threefold-coordinated oxygen vacancy adjacent to Sn and Ti in polar HfO2 at Δμ(O) = −3 eV
functional: VASP (PBEsol, Makov-Payne)
depth of the first electron: 2.58 eV
optical depth of the first electron: 3.76 eV
binding energy: 0.665 eV

threefold vacancy beside Sc in ZrO2 at Δμ(O) = −1 eV
functional: VASP (PBEsol, Makov-Payne)
depth of the first electron: 0.700 eV
optical depth of the first electron: 1.59 eV
binding energy: 0.801 eV